Calculated properties

When a complex of the As vacancy and a Si-for-Ga substitution (VAs–SiGa) in GaAs (charge 0, atom: As with 1 Si at 2.46 Å and 3 Ga at 2.46 to 2.47 Å, 2.5 Å from the defect) is calculated with HSE06 ΔSCF on r²SCAN geometries (remark: such values missed their lab check; one k-point can split like atoms by about 0.3 eV), the ΔBE(As 3d) vs. defect-free bulk is 0.01 eV.